Relaxed structures from a DFT study of a free-standing (101) film of 6 cation layers cut from tetragonal (P42/nmc) HfO2; indexed on a 3.6 × 3.6 × 5.2 Å cell, with 2 H2O taken up on each face, doped with 1 La for Hf and 1 interstitial H per 45 Å² cell

They can include metastable forms, forms that only their symmetry keeps from distorting, and reference structures, such as a clean host or a free molecule. Many lattices were held, and may come from another functional. Learned potentials proposed many of the starting structures, and made any amorphous part.

A film (9 H, 23 Hf, 1 La and 52 O atoms), relaxed in r2SCAN+rVV10:
85
Lattice="7.1306 0 0 3.5653 6.2695 0 0 0 34.6" pbc="T T F"
H 1.8 1.508 7.012
H 5.037 0.433 7.336
O 5.713 0.947 7.788
O 2.173 1.852 7.825
H 6.978 0.071 8.058
H 1.902 3.264 8.241
O 4.163 5.879 8.555
O 8.916 4.098 8.829
O 5.228 3.455 9.15
O 7.217 6.233 9.275
Hf 1.801 0.983 9.641
Hf 5.189 1.391 9.698
Hf 7.005 4.245 9.726
O 7.215 2.074 9.834
Hf 3.574 4.413 9.935
O 3.297 2.311 10.37
O 5.332 5.443 10.752
O 9.454 5.939 10.754
O 7.582 4.029 11.622
O 5.342 2.007 11.923
O 1.561 1.443 12.082
O 3.607 4.257 12.108
Hf 3.396 2.251 12.596
Hf 8.869 5.382 12.631
O 3.564 0.118 12.802
Hf 5.148 5.671 12.783
Hf 7.053 2.444 12.869
O 6.88 0.264 13.408
O 8.919 3.521 13.692
O 5.813 3.981 13.753
O 3.996 2.073 14.58
O 1.753 0.042 14.914
O 7.14 2.294 15.031
O 8.663 5.76 15.05
Hf 6.93 0.305 15.593
Hf 5.26 3.405 15.629
Hf 8.682 3.701 15.719
Hf 3.466 0.501 15.838
O 3.531 4.437 15.855
O 6.871 4.55 16.374
O 5.346 1.562 16.671
O 2.208 2.015 16.698
O 0.378 0.162 17.569
O 8.841 4.218 17.944
O 3.549 0.326 17.963
O 5.112 3.797 18.031
Hf 1.691 1.511 18.608
Hf 6.92 4.63 18.596
Hf 5.123 1.714 18.702
Hf 3.46 4.802 18.753
O 7.063 2.47 18.933
O 3.356 2.533 19.372
O 5.306 5.947 19.61
O 9.205 6.221 19.595
O 7.228 4.531 20.653
O 3.562 4.623 20.807
O 5.317 2.04 21.016
O 1.573 1.856 21.06
Hf 3.409 2.709 21.625
Hf 5.214 5.929 21.639
Hf 8.874 5.926 21.556
Hf 7.048 2.822 21.768
O 3.507 0.498 21.998
O 7.026 0.455 22.418
O 8.925 4.077 22.477
O 5.293 4.077 22.602
O 3.308 2.534 23.696
O 7.17 2.812 23.799
O 8.577 5.954 24.295
O 5.62 6.016 24.379
Hf 8.906 3.928 24.521
Hf 5.382 3.922 24.639
La 7.074 0.717 25.042
Hf 3.593 0.966 24.966
O 3.552 4.573 25.343
O 5.177 2.115 25.598
O 1.935 2.203 25.824
O 7.151 4.187 25.847
H 7.175 4.953 26.465
H 1.862 2.32 26.774
O 3.471 0.277 26.969
H 1.861 0.114 27.416
H 4.211 5.403 27.442
O 0.865 0.073 27.464
H 4.07 0.699 27.588

A film (9 H, 23 Hf, 1 La and 52 O atoms), relaxed in r2SCAN+rVV10:
85
Lattice="7.1306 0 0 3.5653 6.2695 0 0 0 34.3" pbc="T T F"
H 1.845 1.53 6.983
H 5.076 0.452 7.304
O 5.752 0.967 7.754
O 2.218 1.874 7.796
H 7.02 0.092 8.025
H 1.944 3.285 8.21
O 4.204 5.9 8.522
O 8.956 4.12 8.797
O 5.267 3.475 9.118
O 7.258 6.253 9.244
Hf 1.84 1.003 9.611
Hf 5.23 1.411 9.664
Hf 7.044 4.265 9.692
O 7.255 2.095 9.797
Hf 3.615 4.435 9.903
O 3.338 2.332 10.339
O 5.373 5.461 10.718
O 9.498 5.962 10.723
O 7.625 4.048 11.587
O 5.383 2.032 11.892
O 1.597 1.461 12.04
O 3.648 4.278 12.077
Hf 3.433 2.27 12.557
Hf 8.91 5.401 12.599
Hf 5.19 5.691 12.749
O 3.606 0.14 12.753
Hf 7.096 2.464 12.837
O 6.922 0.286 13.376
O 8.96 3.533 13.653
O 5.857 4.004 13.721
O 4.036 2.082 14.55
O 1.804 0.095 14.866
O 7.181 2.314 15.002
O 8.696 5.784 15.005
Hf 6.972 0.317 15.556
Hf 5.303 3.408 15.589
Hf 8.735 3.724 15.682
O 3.586 4.46 15.749
Hf 3.504 0.53 15.806
O 6.901 4.584 16.318
O 5.403 1.557 16.649
O 2.238 2.045 16.697
O 0.467 0.139 17.529
O 8.894 4.351 17.836
O 3.579 0.364 17.97
O 5.142 3.799 17.965
Hf 6.957 4.645 18.499
Hf 1.718 1.454 18.6
Hf 5.126 1.752 18.673
Hf 3.492 4.812 18.767
O 7.106 2.481 18.971
O 3.334 2.63 19.285
O 5.778 0.03 19.577
O 5.35 5.884 19.625
O 7.475 4.568 20.467
O 5.24 2.111 20.902
O 3.579 4.642 20.89
O 1.665 1.801 20.974
Hf 7.075 2.832 21.545
Hf 8.853 5.883 21.504
Hf 3.395 2.699 21.571
Hf 5.158 5.977 21.694
O 3.525 0.466 22.163
O 6.963 0.615 22.23
O 8.818 4.017 22.399
O 5.661 4.138 22.456
O 7.264 2.643 23.632
O 3.549 2.803 23.606
O 5.061 5.977 24.095
O 9.105 5.895 24.152
Hf 8.892 3.893 24.432
Hf 5.39 3.837 24.473
Hf 7.036 0.899 24.637
La 3.568 0.709 24.943
O 7.114 4.569 25.323
O 5.489 2.03 25.429
O 1.571 2.124 25.634
O 3.569 4.145 25.652
H 3.537 4.922 26.263
H 1.505 2.161 26.591
O 7.181 0.221 26.673
H 1.612 0.074 27.218
H 6.545 0.655 27.247
O 2.608 0.06 27.317
H 6.422 5.398 27.262

A film (9 H, 23 Hf, 1 La and 52 O atoms), relaxed in r2SCAN+rVV10:
85
Lattice="7.1306 0 0 3.5653 6.2695 0 0 0 34.7" pbc="T T F"
H 1.793 1.497 7.009
H 5.026 0.417 7.331
O 5.702 0.932 7.781
O 2.168 1.84 7.822
H 6.969 0.058 8.052
H 1.894 3.252 8.236
O 4.154 5.867 8.549
O 8.906 4.088 8.823
O 5.216 3.442 9.141
O 7.208 6.221 9.271
Hf 1.79 0.97 9.637
Hf 5.179 1.38 9.691
Hf 6.994 4.232 9.717
O 7.205 2.063 9.821
Hf 3.565 4.402 9.93
O 3.287 2.301 10.365
O 5.322 5.428 10.745
O 9.448 5.93 10.749
O 7.576 4.013 11.612
O 5.333 2.004 11.915
O 1.546 1.428 12.067
O 3.598 4.246 12.106
Hf 3.384 2.236 12.584
Hf 8.858 5.368 12.622
O 3.555 0.107 12.773
Hf 5.139 5.66 12.777
Hf 7.045 2.432 12.863
O 6.868 0.256 13.402
O 8.907 3.5 13.68
O 5.814 3.976 13.752
O 3.995 2.046 14.568
O 1.752 0.066 14.896
O 7.133 2.284 15.033
O 8.64 5.747 15.027
Hf 6.918 0.285 15.578
Hf 5.248 3.379 15.617
Hf 8.672 3.698 15.703
Hf 3.46 0.492 15.837
O 3.529 4.427 15.768
O 6.845 4.55 16.366
O 5.339 1.53 16.667
O 2.219 2.029 16.71
O 0.418 0.103 17.544
O 8.849 4.33 17.871
O 3.539 0.325 17.992
O 5.069 3.786 18.014
Hf 1.67 1.458 18.581
Hf 6.911 4.6 18.559
Hf 5.085 1.733 18.698
O 7.068 2.466 18.797
Hf 3.431 4.796 18.782
O 3.281 2.567 19.36
O 5.722 0.034 19.638
O 5.303 5.885 19.636
O 7.476 4.445 20.559
O 5.279 2.222 20.896
O 3.472 4.635 20.878
O 1.512 1.88 21.07
Hf 8.811 5.82 21.545
Hf 3.372 2.682 21.599
Hf 5.084 6.054 21.633
Hf 6.968 2.857 21.789
O 3.468 0.499 21.872
O 6.882 0.548 22.415
O 5.47 4.275 22.478
O 8.922 4 22.652
O 3.908 2.503 23.613
O 6.949 2.861 23.84
O 5.496 6.09 24.277
O 8.424 6.06 24.437
Hf 5.218 4.005 24.492
Hf 8.644 4.019 24.673
La 6.996 0.777 25.012
Hf 3.372 1.08 24.994
O 3.414 4.61 25.258
O 1.804 2.23 25.545
O 5.028 2.254 25.892
O 6.864 4.259 25.886
H 6.876 5.061 26.469
H 5.137 2.509 26.811
O 3.265 0.329 26.983
H 1.623 0.311 27.419
H 4.074 5.491 27.431
O 0.635 0.178 27.451
H 3.867 0.562 27.691

A film (9 H, 23 Hf, 1 La and 52 O atoms), relaxed in r2SCAN+rVV10:
85
Lattice="7.1306 0 0 3.5653 6.2695 0 0 0 34.4" pbc="T T F"
H 1.824 1.55 7.015
H 5.052 0.465 7.331
O 5.727 0.982 7.779
O 2.197 1.895 7.828
H 6.996 0.111 8.051
H 1.92 3.303 8.239
O 4.181 5.92 8.549
O 8.931 4.141 8.823
O 5.239 3.493 9.14
O 3.667 0.003 9.273
Hf 1.814 1.021 9.642
Hf 5.204 1.431 9.688
Hf 7.017 4.283 9.716
O 7.229 2.115 9.818
Hf 3.589 4.454 9.929
O 3.312 2.353 10.365
O 5.348 5.475 10.745
O 9.475 5.984 10.75
O 7.602 4.064 11.61
O 5.358 2.056 11.915
O 1.569 1.476 12.058
O 3.623 4.297 12.105
Hf 3.406 2.286 12.577
Hf 8.883 5.417 12.622
O 3.579 0.159 12.767
Hf 5.164 5.707 12.775
Hf 7.071 2.482 12.861
O 6.895 0.307 13.401
O 8.933 3.543 13.672
O 5.842 4.026 13.75
O 4.016 2.093 14.57
O 1.782 0.126 14.892
O 7.159 2.331 15.031
O 8.662 5.796 15.012
Hf 6.943 0.327 15.574
Hf 5.276 3.418 15.614
Hf 8.711 3.743 15.697
O 3.562 4.479 15.722
Hf 3.486 0.546 15.829
O 6.873 4.6 16.349
O 5.377 1.559 16.663
O 2.23 2.075 16.725
O 0.446 0.128 17.552
O 8.892 4.443 17.824
O 3.565 0.38 18.006
O 5.083 3.815 17.972
Hf 6.932 4.639 18.508
Hf 1.692 1.45 18.598
Hf 5.105 1.77 18.692
O 7.096 2.51 18.841
Hf 3.45 4.832 18.813
O 3.284 2.655 19.307
O 5.357 5.845 19.637
O 5.8 0.104 19.694
O 7.626 4.504 20.448
O 5.239 2.34 20.827
O 1.579 1.819 20.929
O 3.533 4.668 20.98
Hf 3.355 2.67 21.546
Hf 7.02 2.861 21.591
Hf 8.829 5.796 21.601
Hf 5.087 6.057 21.649
O 3.503 0.518 22.024
O 6.892 0.694 22.278
O 5.808 4.353 22.414
O 8.828 3.901 22.556
O 3.867 2.714 23.522
O 6.95 2.722 23.693
O 4.989 5.999 24.052
O 8.99 5.971 24.187
Hf 5.297 3.954 24.369
Hf 7.027 0.925 24.613
Hf 8.67 3.893 24.587
La 3.449 0.806 25.007
O 6.982 4.647 25.414
O 1.514 2.05 25.456
O 3.448 4.142 25.577
O 5.472 2.192 25.66
H 3.484 4.915 26.198
O 6.964 0.197 26.641
H 5.618 2.292 26.603
H 5.414 0.148 27.228
H 0.483 0.633 27.198
O 4.422 0.174 27.372
H 7.708 5.52 27.385

A film (9 H, 23 Hf, 1 La and 52 O atoms), relaxed in r2SCAN+rVV10:
85
Lattice="7.1306 0 0 3.5653 6.2695 0 0 0 35" pbc="T T F"
H 1.812 1.517 7.022
H 5.052 0.446 7.342
O 5.728 0.958 7.796
O 2.19 1.862 7.833
H 6.996 0.081 8.064
H 1.918 3.273 8.249
O 4.18 5.889 8.561
O 8.931 4.107 8.837
O 5.245 3.464 9.16
O 7.234 6.242 9.284
Hf 1.817 0.994 9.65
Hf 5.205 1.4 9.706
Hf 7.022 4.255 9.735
O 7.232 2.083 9.845
Hf 3.59 4.423 9.941
O 3.315 2.321 10.376
O 5.347 5.454 10.757
O 9.469 5.948 10.759
O 7.595 4.04 11.633
O 5.357 2.011 11.932
O 1.58 1.455 12.091
O 3.621 4.265 12.113
Hf 3.414 2.261 12.606
Hf 8.888 5.395 12.637
O 3.582 0.127 12.816
Hf 5.166 5.678 12.788
Hf 7.067 2.452 12.878
O 6.902 0.273 13.409
O 8.934 3.533 13.702
O 5.818 3.985 13.759
O 4.01 2.084 14.595
O 1.77 0.039 14.912
O 7.141 2.305 15.039
O 8.694 5.78 15.06
Hf 6.96 0.316 15.608
Hf 5.282 3.417 15.645
Hf 8.699 3.717 15.724
Hf 3.48 0.51 15.839
O 3.549 4.436 15.899
O 6.892 4.583 16.361
O 5.351 1.575 16.701
O 2.175 1.997 16.675
O 0.384 0.191 17.568
O 8.831 4.231 17.934
O 3.555 0.335 17.994
O 5.216 3.804 18.044
Hf 1.727 1.507 18.599
Hf 6.968 4.659 18.608
Hf 5.141 1.711 18.721
Hf 3.487 4.761 18.777
O 7.115 2.488 19.191
O 3.382 2.605 19.157
O 5.223 5.93 19.598
O 9.313 6.233 19.605
O 7.23 4.875 20.686
O 3.49 4.511 20.852
O 2.044 1.682 21.194
O 5.031 1.77 21.202
Hf 5.463 5.909 21.607
Hf 8.949 5.917 21.601
La 7.134 2.709 21.814
Hf 3.492 2.842 22.001
O 7.205 0.326 22.349
O 3.601 0.127 22.792
O 5.188 4.115 22.812
O 8.97 4.152 22.757
H 0.943 0.15 23.775
O 3.262 2.517 24.036
O 7.14 2.68 24.178
O 1.43 0.053 24.641
Hf 5.368 3.912 24.818
Hf 8.854 3.969 24.821
O 9.169 6.066 24.785
Hf 3.741 0.662 24.931
O 7.019 4.877 25.372
Hf 6.977 1.168 25.632
O 5.206 2.105 25.771
O 3.577 4.242 25.895
O 8.392 2.583 26.349
H 3.58 4.957 26.584
H 2.017 2.078 26.772
O 3.073 0.902 26.861
O 7.176 0.185 27.358
H 3.774 1.281 27.403
H 0.775 0.269 27.978

A film (9 H, 23 Hf, 1 La and 52 O atoms), relaxed in r2SCAN+rVV10:
85
Lattice="7.1306 0 0 3.5653 6.2695 0 0 0 35.1" pbc="T T F"
H 1.8 1.498 7.023
H 5.068 0.449 7.346
O 5.744 0.956 7.805
O 2.182 1.846 7.831
H 7.008 0.068 8.071
H 1.924 3.261 8.248
O 4.191 5.876 8.568
O 8.943 4.092 8.841
O 5.264 3.454 9.177
O 7.244 6.234 9.285
Hf 1.83 0.985 9.652
Hf 5.215 1.389 9.716
Hf 7.038 4.249 9.745
O 7.244 2.069 9.883
Hf 3.601 4.41 9.948
O 3.326 2.308 10.377
O 5.358 5.454 10.769
O 9.473 5.929 10.758
O 7.598 4.048 11.641
O 5.356 1.949 11.952
O 1.61 1.444 12.123
O 3.631 4.253 12.11
Hf 3.43 2.262 12.629
Hf 8.901 5.405 12.647
Hf 5.172 5.661 12.802
O 3.584 0.11 12.927
Hf 7.08 2.436 12.875
O 6.928 0.247 13.43
O 8.933 3.56 13.704
O 5.816 3.948 13.728
O 3.969 2.134 14.615
O 7.156 2.279 14.995
O 5.322 6.143 14.997
O 8.743 5.782 15.111
Hf 5.309 3.483 15.644
Hf 6.98 0.331 15.666
Hf 8.735 3.686 15.734
Hf 3.501 0.494 15.799
O 3.551 4.428 16.006
O 6.968 4.492 16.413
O 2.095 1.914 16.618
O 5.354 1.656 16.673
O 0.211 0.223 17.708
O 3.549 0.322 17.843
O 8.921 4.014 18.043
O 5.205 3.859 18.157
Hf 1.771 1.594 18.581
Hf 5.251 1.68 18.696
Hf 7.052 4.694 18.711
Hf 3.509 4.777 18.802
O 7.118 2.48 19.034
O 3.474 2.446 19.416
O 5.449 6.047 19.628
O 8.88 6.082 19.576
O 7.171 4.545 20.818
O 3.548 4.788 20.821
O 5.617 1.732 21.329
O 1.425 1.698 21.426
Hf 8.864 5.909 21.616
Hf 5.323 5.923 21.655
La 3.521 2.7 22.002
Hf 7.094 2.922 22.115
O 3.544 0.319 22.431
O 10.636 6.2 22.762
O 5.452 4.178 22.876
O 8.745 4.173 22.897
H 7.063 0.776 23.264
O 7.063 2.307 24.033
O 3.541 2.686 24.389
O 1.711 0.081 24.806
O 5.34 0.088 24.833
Hf 5.262 4.144 24.926
Hf 8.953 4.15 24.938
Hf 3.523 0.802 25.345
O 7.104 4.778 25.498
Hf 7.089 0.848 25.65
O 3.543 4.867 25.796
O 1.535 2.413 26.168
O 5.569 2.459 26.177
H 1.75 2.372 27.109
H 5.433 2.453 27.13
O 3.478 0.892 27.31
O 6.888 0.736 27.635
H 4.182 0.517 27.848
H 3.651 6.219 28.077

A film (9 H, 23 Hf, 1 La and 52 O atoms), relaxed in r2SCAN+rVV10:
85
Lattice="7.1306 0 0 3.5653 6.2695 0 0 0 35.3" pbc="T T F"
H 1.794 1.504 7.001
H 5.03 0.436 7.323
O 5.706 0.948 7.777
O 2.167 1.851 7.814
H 6.973 0.07 8.046
H 1.895 3.264 8.229
O 4.157 5.879 8.544
O 8.909 4.097 8.818
O 5.223 3.455 9.141
O 7.211 6.233 9.265
Hf 1.794 0.984 9.631
Hf 5.182 1.391 9.686
Hf 6.999 4.246 9.717
O 7.209 2.073 9.826
Hf 3.568 4.413 9.924
O 3.292 2.311 10.36
O 5.325 5.446 10.741
O 9.445 5.938 10.74
O 7.573 4.031 11.614
O 5.334 2.001 11.913
O 1.558 1.448 12.078
O 3.598 4.257 12.095
Hf 3.392 2.254 12.589
Hf 8.865 5.389 12.617
O 3.559 0.119 12.802
Hf 5.141 5.671 12.773
Hf 7.043 2.445 12.861
O 6.877 0.264 13.393
O 8.91 3.531 13.687
O 5.795 3.977 13.74
O 3.996 2.075 14.574
O 1.747 0.029 14.895
O 7.114 2.3 15.021
O 8.672 5.779 15.053
Hf 6.938 0.314 15.595
Hf 5.259 3.413 15.628
Hf 8.671 3.722 15.708
Hf 3.458 0.508 15.821
O 3.526 4.426 15.885
O 6.861 4.579 16.355
O 2.143 1.99 16.63
O 5.325 1.588 16.705
O 0.356 0.176 17.55
O 8.807 4.213 17.924
O 3.522 0.343 17.974
O 5.199 3.812 18.084
Hf 1.688 1.525 18.548
Hf 6.958 4.679 18.609
Hf 5.093 1.716 18.74
Hf 3.472 4.767 18.788
O 3.322 2.606 19.147
O 7.091 2.482 19.195
O 5.184 6.004 19.614
O 9.259 6.201 19.592
O 7.178 4.886 20.684
O 3.596 4.501 20.857
O 4.995 1.804 21.127
O 2.026 1.706 21.312
Hf 5.352 5.921 21.634
Hf 8.893 5.936 21.601
La 7.094 2.744 21.739
Hf 3.498 2.856 22.045
O 7.11 0.362 22.267
O 3.61 0.182 22.785
O 9.022 4.188 22.774
O 5.24 4.098 22.852
H 1.23 1.569 23.735
O 7.755 2.266 24.038
O 3.403 2.571 24.129
Hf 3.735 0.534 24.909
Hf 8.969 3.907 24.884
Hf 5.204 4.079 24.881
O 9.208 6.015 24.891
O 5.188 6.253 24.889
O 7.103 4.65 25.165
O 5.56 2.257 25.597
Hf 7.115 1.021 25.706
O 3.555 4.237 26.127
O 8.456 2.54 26.45
H 3.502 4.926 26.844
O 3.397 0.951 26.859
H 2.115 2.102 26.857
H 4.136 1.35 27.329
O 7.035 0.18 27.52
H 0.436 0.35 28.299

A film (9 H, 23 Hf, 1 La and 52 O atoms), relaxed in r2SCAN+rVV10:
85
Lattice="7.1306 0 0 3.5653 6.2695 0 0 0 34.7" pbc="T T F"
H 1.757 1.498 7.024
H 5.033 0.472 7.34
O 5.708 0.972 7.807
O 2.138 1.849 7.831
H 6.985 0.07 8.076
H 1.889 3.266 8.251
O 4.164 5.881 8.573
O 8.912 4.093 8.848
O 5.238 3.466 9.188
O 7.208 6.242 9.287
Hf 1.798 0.996 9.659
Hf 5.18 1.4 9.715
Hf 7.01 4.262 9.75
O 7.208 2.071 9.909
Hf 3.575 4.413 9.959
O 3.299 2.311 10.385
O 9.441 5.937 10.734
O 5.315 5.481 10.791
O 7.547 4.067 11.645
O 5.318 1.901 11.996
O 3.591 4.264 12.105
O 1.58 1.467 12.163
Hf 8.871 5.464 12.617
Hf 3.4 2.28 12.669
Hf 5.135 5.683 12.836
O 3.546 0.113 12.942
Hf 7.053 2.456 12.883
O 6.888 0.242 13.483
O 8.876 3.644 13.691
O 5.72 3.925 13.719
O 3.786 2.151 14.677
O 7.186 2.285 14.992
O 5.315 6.254 15.025
O 8.733 5.815 15.234
Hf 5.302 3.482 15.645
Hf 6.972 0.362 15.744
Hf 8.736 3.688 15.705
Hf 3.473 0.501 15.918
O 3.585 4.478 16.011
O 6.934 4.515 16.305
O 5.324 1.672 16.626
O 2.045 1.992 16.828
H 8.827 5.365 17.576
O 7.265 0.273 17.922
O 8.91 4.474 17.945
O 3.475 0.256 18.045
O 5.317 3.991 18.368
Hf 1.817 1.486 18.766
La 5.338 1.664 18.938
Hf 3.622 4.78 19.151
Hf 7.027 4.756 19.185
O 7.479 2.692 19.549
O 3.246 2.753 19.48
O 5.337 6.049 19.912
O 8.831 5.766 20.064
O 6.733 4.471 21.198
O 3.732 4.668 21.189
O 1.939 1.704 21.539
O 5.359 1.913 21.484
Hf 7.322 2.651 21.953
Hf 3.583 2.785 22.145
Hf 5.397 5.864 22.095
Hf 9.056 5.938 22.072
O 7.182 0.576 22.664
O 8.921 4.002 22.685
O 3.697 0.232 22.792
O 4.985 4.067 23.166
O 7.203 2.786 23.99
O 3.102 2.365 24.092
O 9.196 5.895 24.463
O 5.313 6.188 24.603
Hf 8.938 3.829 24.849
Hf 3.774 0.571 25.034
Hf 7.147 0.969 25.054
Hf 5.477 3.933 25.055
O 5.325 1.962 25.5
O 7.218 4.785 25.601
O 3.611 4.151 25.975
O 8.33 2.347 26.191
H 3.534 5.002 26.557
H 1.945 1.88 26.684
O 6.962 0.128 26.918
O 3.189 0.976 26.939
H 3.843 1.46 27.451
H 7.414 0.503 27.676

A film (9 H, 23 Hf, 1 La and 52 O atoms), relaxed in r2SCAN+rVV10:
85
Lattice="7.1306 0 0 3.5653 6.2695 0 0 0 34.7" pbc="T T F"
H 1.629 1.542 6.981
H 5.046 0.601 7.253
O 5.72 1.075 7.749
O 2.039 1.915 7.762
H 6.989 0.153 8.002
H 8.972 3.313 8.169
O 4.16 5.966 8.508
O 8.891 4.135 8.783
O 5.275 3.531 9.124
O 3.627 0.056 9.191
Hf 1.799 1.081 9.617
Hf 5.179 1.454 9.663
Hf 7.012 4.365 9.699
Hf 3.57 4.473 9.865
O 7.2 2.138 10.017
O 3.334 2.372 10.287
O 9.4 5.954 10.635
O 5.307 5.563 10.696
O 7.44 4.234 11.631
O 5.294 1.782 11.98
O 3.597 4.299 11.965
O 1.683 1.515 12.083
Hf 3.437 2.373 12.65
Hf 8.912 5.576 12.581
Hf 7.087 2.473 12.699
Hf 5.224 5.661 12.743
O 3.565 0.168 13.084
O 7.029 0.229 13.349
O 8.907 3.71 13.553
O 5.58 3.826 13.588
O 3.597 2.274 14.725
O 7.2 2.308 14.73
O 5.384 5.966 15.024
O 8.826 5.851 15.07
Hf 5.359 3.613 15.589
Hf 8.889 3.605 15.564
Hf 7.093 0.439 15.667
Hf 3.567 0.471 15.707
O 3.571 4.49 16.016
O 7.114 4.423 16.317
O 5.486 1.752 16.477
O 1.654 1.786 16.6
O 3.601 0.549 17.725
O 7.053 0.249 17.775
O 5.043 3.639 18.222
O 2.131 3.654 18.376
Hf 5.431 1.579 18.533
Hf 1.813 1.626 18.646
La 7.146 4.672 18.856
Hf 3.605 4.874 19.004
O 7.14 2.277 19.409
O 5.284 6.096 19.697
O 3.706 1.965 19.764
O 8.998 6.128 19.853
H 3.752 1.132 20.256
O 3.651 4.545 20.973
O 6.8 4.455 21.135
O 1.857 1.829 21.346
O 5.373 1.924 21.758
Hf 5.38 5.856 21.827
Hf 7.264 2.668 21.952
Hf 9.042 6.016 22.001
Hf 3.545 2.761 22.155
O 3.581 0.322 22.594
O 7.25 0.502 22.574
O 8.935 4.088 22.682
O 4.903 4.223 23.091
O 7.166 2.83 23.961
O 3.025 2.394 24.078
O 9.101 6.042 24.365
O 1.692 0 24.793
Hf 8.886 3.931 24.8
Hf 5.424 4.062 24.985
Hf 3.701 0.67 25.07
Hf 7.08 1.046 25.076
O 5.263 2.097 25.483
O 7.194 4.856 25.548
O 3.541 4.268 25.906
O 8.28 2.445 26.179
H 3.446 5.086 26.52
H 1.878 2.003 26.694
O 6.776 0.221 26.924
O 3.208 1.069 26.974
H 3.887 1.556 27.45
H 7.148 0.604 27.719

A film (9 H, 23 Hf, 1 La and 52 O atoms), relaxed in r2SCAN+rVV10:
85
Lattice="7.1306 0 0 3.5653 6.2695 0 0 0 34.5" pbc="T T F"
H 1.844 1.595 7.014
H 5.074 0.45 7.337
O 5.757 0.973 7.768
O 2.24 1.907 7.83
H 7.015 0.119 8.043
H 1.952 3.324 8.265
O 4.203 5.931 8.548
O 8.962 4.162 8.846
O 5.273 3.512 9.163
O 3.701 0.014 9.292
Hf 1.835 1.015 9.631
Hf 5.261 1.438 9.68
O 7.268 2.136 9.773
Hf 7.051 4.294 9.761
Hf 3.619 4.49 9.94
O 3.342 2.368 10.33
O 5.381 5.482 10.769
O 9.508 6.005 10.782
O 7.658 4.06 11.655
O 5.408 2.092 11.905
O 1.56 1.484 12.024
O 3.643 4.309 12.124
Hf 3.421 2.265 12.421
Hf 8.92 5.414 12.689
O 3.608 0.186 12.762
Hf 5.182 5.725 12.821
Hf 7.095 2.506 12.939
O 6.915 0.347 13.434
O 9.002 3.523 13.745
O 5.871 4.053 13.791
O 3.958 2.199 14.513
H 3.268 2.896 14.55
O 1.772 0.143 14.932
O 8.677 5.826 14.996
O 7.184 2.375 15.103
Hf 6.935 0.368 15.66
Hf 5.364 3.521 15.753
Hf 8.686 3.8 15.847
O 3.586 4.502 15.783
Hf 3.481 0.505 15.926
O 6.914 4.669 16.358
O 5.283 1.608 16.508
O 2.239 2.069 16.738
O 0.204 0.306 17.73
O 8.941 4.43 17.848
O 3.47 0.308 17.975
O 5.239 3.933 18.043
Hf 1.853 1.506 18.713
La 5.347 1.602 18.846
Hf 7.087 4.726 18.931
Hf 3.558 4.754 18.922
O 7.433 2.648 19.332
O 3.331 2.723 19.47
O 5.306 5.984 19.683
O 8.723 5.74 19.938
O 6.613 4.344 20.923
O 3.645 4.715 20.984
O 1.899 1.656 21.247
O 5.328 1.838 21.376
Hf 7.298 2.62 21.785
Hf 5.372 5.81 21.815
Hf 3.536 2.807 21.882
Hf 9.053 5.934 21.951
O 7.213 0.559 22.527
O 8.864 3.956 22.455
O 3.621 0.075 22.612
O 4.903 4.067 22.959
O 3.017 2.289 23.822
O 7.141 2.778 23.801
O 9.162 5.853 24.232
Hf 8.905 3.78 24.645
O 5.259 6.124 24.554
Hf 3.716 0.531 24.839
Hf 5.447 3.927 24.848
Hf 7.101 0.941 24.866
O 5.26 1.934 25.266
O 7.21 4.745 25.414
O 3.562 4.092 25.766
O 8.29 2.304 25.992
H 3.461 4.95 26.337
H 1.909 1.837 26.487
O 6.824 0.076 26.712
O 3.157 0.963 26.748
H 3.819 1.465 27.233
H 7.265 0.432 27.486
